Task: estimate the r2SCAN result for RuNi4Cr (space group C2/m, #12).
Answer: atomic volume 11.3 Å³ per atom

Q: What does r2SCAN give for CaLaCuS3 (space group Pnma)?
A: The me* is 1.20 m_0.

Q: What does HSE06 give for NpLi2K2Te4 (space group C2/m, #12)?
A: The theoretical min. direct gap is 1.51 eV.

Q: What does r2SCAN with spin–orbit coupling give for Ga4Co3Sc2 (space group Fmmm, #69)?
A: The magnetocrystalline anisotropy coefficient is 0.50 MJ/m³ and the anisotropy energy E_ani is 0.14 meV per magnetic atom.

Task: estimate the HSE06 result for CuMgSb (space group P6_3/mmc, #194).
Answer: theoretical band gap with SOC 0.00 eV

Task: estimate the r2SCAN result for BaRh(BO3)2 (space group R-3).
Answer: theoretical energy band gap 0.16 eV

Q: What does r2SCAN give for Fe2Bi3 (space group R-3c)?
A: The net magnetic moment μ is 0.00 μB/atom.

Task: estimate the r2SCAN result for RhCuS2 (space group P2_1/m, #11).
Answer: average net Bader charge per Cu atom 0.40 e, average net Bader charge per Rh atom 0.63 e and average net Bader charge per S atom -0.52 e

Q: What does r2SCAN give for orthorhombic SrGe2?
A: The average net Bader charge per Sr atom is 1.43 e and the average net Bader charge per Ge atom is -0.72 e.

Q: What does r2SCAN give for Ba3Ca3Ag4 (space group Amm2)?
A: The reflectivity at 450 nm is 49 %, the reflectivity at 550 nm is 58 %, the reflectivity at 633 nm is 63 % and the reflectivity at 650 nm is 64 %.

Q: What does r2SCAN give for GaZn3GdBaO7 (space group P6_3mc, #186)?
A: The principal EFG component Vzz at the Ba site is -2.10 ×10²¹ V/m², the electric field gradient asymmetry η at the barium nucleus is 0.00, the magnitude of the Ba quadrupole coupling constant is 12.0 MHz, the highest NQR transition frequency for Ba is 6.00 MHz, the principal EFG component Vzz at the Gd site is -0.63 ×10²¹ V/m² and the electric field gradient asymmetry η at the gadolinium nucleus is 0.00.

Task: estimate the r2SCAN+rVV10 result for Ga2SrTe4 (space group Cccm, #66).
Answer: electron mass parallel to the a-axis 0.23 m_0, electron effective mass along [001] 0.25 m_0 and electron effective mass along the b axis 0.25 m_0

Task: estimate the r2SCAN result for ScPtIn2 (space group Cmcm).
Answer: 3d-projected electron count per Sc site in the occupied bands 1.7, Sc 3d-band center vs. EF (occupied states) -1.93 eV, 5d-projected electron count per Pt site in the occupied bands 9.0, Pt 5d-band center vs. EF (occupied states) -3.67 eV, 5s-projected electron count per In site in the occupied bands 1.1 and In 5s-band center vs. EF (occupied states) -6.30 eV

Q: What does r2SCAN give for InAu8Mg2 (space group Immm, #71)?
A: The unscreened Drude ħω_p is 6.24 eV, the smallest principal Drude plasma energy ħω_p is 4.87 eV, the Q_LSP (−ε′/ε″) at 633 nm is 1.4, the αs (opaque sample) is 22 %, the luminous transmittance of a 10 nm thick film is 30 % and the width of the hyperbolic frequency range is 0.00 eV.

Task: estimate the r2SCAN result for BaZn2SnSi (space group I4mm).
Answer: average net Bader charge per Ba atom 1.24 e, average net Bader charge per Zn atom 0.02 e, average net Bader charge per Sn atom -0.58 e and average net Bader charge per Si atom -0.71 e

Q: What does r2SCAN+U+rVV10 give for NiCl2·2H2O (space group C2/m, #12)?
A: The enthalpy of formation is -1.08 eV atom⁻¹.
In the lab, it shows a formation enthalpy of -220.4 kcal/mol for NiCl2(H2O)2 (298.15 K).